DFT results

Compound, Case, Method, Remark, Result
SnO₂ (P42/mnm) heavily doped with H to 1.1×10²¹ cm⁻³ (2.08% substitution of O), "neutral dopants arranged periodically, fixed undoped r2SCAN cell, without spin-orbit interaction", LAK on r2SCAN geometries, not checked against measurements, "zone-folding-corrected Fermi velocity ratio vF(doped)/vF(undoped band) 0.71; unfolded-band spectral weight at kF 72 %; H character of the band at the Fermi surface 0.7 %; projection of the pristine host band onto the atom the dopant replaces, at the Fermi surface 0.9 %"
SiGe (F-43m) at a substitutional In doping level of 2.2×10²⁰ cm⁻³ (Ge-site dopant fraction x = 0.926%), "ordered-alloy model without spin-orbit coupling, periodic arrangement of neutral dopant atoms, undoped bulk r2SCAN cell dimensions", TASK on r2SCAN geometries, not checked against measurements, "zone-folding-corrected Fermi velocity ratio vF(doped)/vF(undoped band) 0.96; unfolded-band spectral weight at kF 85 %; In character of the band at the Fermi surface 3.5 %; projection of the pristine host band onto the atom the dopant replaces, at the Fermi surface 0.6 %"